Simulation summary

TiW2Pt2Al3 (P4mm) by r²SCAN → ΔEf -0.45 eV atom⁻¹
LaNiGa (C2/m) by SevenNet-l3i5 (machine-learned potential) → ΔEf -0.54 eV atom⁻¹